Calculated properties

[MS-PBEl] (112̄0)-oriented trigonal Al₄AsP₃ surface [#156], d_slab = 3.9 Å: ionization potential (IP) = 5.99 eV
[r2SCAN+D3(BJ)-ATM] (010)-oriented monoclinic LaN₂OTa surface [#11], d_slab = 7.8 Å: ionization potential (IP) = 4.43 eV
[rev-vdW-DF2] (010)-oriented monoclinic AgBiSe₃Sr surface [#11], d_slab = 6.3 Å: ionization potential (IP) = 4.95 eV
[r²SCAN] monoclinic Bi₅S₄SbTe₅ [#8], ultrathin sheet, number of layers: 2 (remark: doubtful): ionization potential (IP) = 5.80 eV
[r²SCAN] HgSe, neutral vacancy on the Hg sublattice (VHg) in a sheet, 32-site supercell: ionization potential (IP) = 5.56 eV
[r²SCAN] (101̄0)-oriented hexagonal Ag₂S₆SeV₃ surface [#189], d_slab = 9.4 Å (remark: doubtful): ionization potential (IP) = 5.02 eV
[SOGGA] AcBrFI, ultrathin sheet (remark: doubtful): ionization potential (IP) = 6.62 eV
[r²SCAN] (100)-oriented monoclinic Cu₃S₂Tl surface [#12], d_slab = 13.3 Å: ionization potential (IP) = 4.01 eV